First-principles data

We ran r2SCAN+U on Ni$_{11}$Mn$_{3}$O$_{16}$ (space group C2/m, monoclinic) and found that its computed min. direct gap is 1.44 eV.

We ran DFT-HSE06 on Sn$_{3}$GeS$_{8}$ (space group P$\bar{3}$m1, trigonal) and found that its computed min. direct gap is 2.12 eV.

When TiGe2O6 (space group Pbcn) is calculated with DFT-HSE06, the computed min. direct gap is 4.47 eV and the computed band gap including spin-orbit coupling is 4.22 eV.

When Sr$_{3}$Sn$_{2}$Se$_{5}$ (space group C2, monoclinic) is calculated with DFT-HSE06, the computed min. direct gap is 2.00 eV and the computed band gap including spin-orbit coupling is 1.85 eV.